Computed values

We ran r2SCAN molecular dynamics on the recoil ejection of Hf from the surface of hydroxylated monoclinic HfO2(-111), with 2.3 terminal OH and 2.3 bridging OH per nm², then modified (OH replaced by Cl: 0.8 per nm²) (kick along the outward normal to the Hf atom, which has 6 Hf-O and 1 Hf-Cl bonds to the surface and lies 1.91 Å below the highest atom, 1.31 nm² cell at 0 K, one trajectory after a recoil of 23.75 eV, the departing fragment being the kicked atoms with any ligands that hung on them, less any that have broken away) and found that its spin moment integrated in the departing fragment's atomic spheres at 126.85 fs is 0.00 Bohr magnetons, its spin moment integrated in the departing fragment's atomic spheres at 176.4 fs is 0.00 Bohr magnetons and its spin moment integrated in the departing fragment's atomic spheres at 207.65 fs is 0.00 Bohr magnetons.